Simulation summary

elementary step AlH(CH$_3$)$_2$* → Al(CH$_3$)$_2$* + H* on Al$_3$Sc(111) (Al/Sc termination, Br precoverage 8.6 nm⁻²), 1.16 nm² cell / harmonic transition-state theory on RPBE//rev-vdW-DF2 (remark: the saddle has no imaginary mode on a rigid slab; the reactant is unbound in this method, so this means little) / log10(k$_1$/s⁻¹), forward step, T = 200 °C: 13.0 / log10(k$_1$/s⁻¹), forward step, T = 300 °C: 13.1 / log10(k$_1$/s⁻¹), forward step, T = 400 °C: 13.1
gas-phase oxidative addition Ru(PhEt) + HBr → RuH(PhEt)Br, PhEt: ethylbenzene / ωB97X-D3(BJ) / interatomic distance of the former Br–H bond in the product: 2.82 angstrom / residual Br···H Mayer bond order in the product after cleavage of that bond: 0.02 / distance between the newly bonded Ru and Br atoms in the product: 2.41 angstrom / Mayer's bond order for the new ruthenium-bromine bond in the reaction product: 0.89 / distance between the newly bonded Ru and H atoms in the product: 1.60 angstrom / Mayer's bond order for the new ruthenium-hydrogen bond in the reaction product: 0.92
bare C54-TiSi2(001), N atom (bonded to C and W) of intact adsorbed W(NtBu)2(NMe2)2, coverage 0.64 per nm² / RPBE ΔSCF on r²SCAN+rVV10 geometries (remark: not checked against measurements; the thin slab distorts; the surface is metastable, as it has a lower form; partly dissociated, with a bond stretched by over 18%; a bond of the surface opens) / core-level N 1s binding-energy shift (relative to N bonded to C and W in gaseous W(NtBu)2(NMe2)2, after adding the adsorbate-free surface's work function): -1.70 eV
a bilayer of H-MoSTe (S-Mo-Te from the bottom) on H-MoSTe (Te-Mo-S from the bottom) sliding from AbA BaB to AbA CbC stacking, sites lettered from the bottom, anions in capitals / LDA (remark: not checked against measurements) / a (constrained to the monolayer lattice constant a$_{ML}$): 3.292 angstrom